{"compound": "4H-silicon carbide", "system": "complex formed by a vanadium atom occupying a Si lattice site and the H interstitial, 4H polytype, charge +1, spin 1/2, on the quasi-cubic site of Si, about C1 symmetry, nucleus: Si with 4 C at 1.85 to 1.95 Å and 1 V at 2.62 Å, 2.62 Å from the atom with the most spin", "method": "r2SCAN on HSE06 geometries", "remark": "the isotropic part lacks core polarization", "isotropic ²⁹Si hyperfine coupling a [MHz]": -32.2, "axial ²⁹Si hyperfine coupling b (A∥ = a + 2b) [MHz]": -1.37}
{"compound": "diamond cubic silicon", "system": "complex formed by Bi at a substitutional site and a single vacancy, charge +1, spin 1, about Cs symmetry, nucleus: Si with 4 Si at 2.36 to 2.37 Å, 3.83 Å from the atom with the most spin, mean of 2 alike", "method": "HSE06", "remark": "the ground state is unsure; the isotropic part lacks core polarization", "isotropic ²⁹Si hyperfine coupling a [MHz]": -11.2, "axial ²⁹Si hyperfine coupling b (A∥ = a + 2b) [MHz]": -2.14}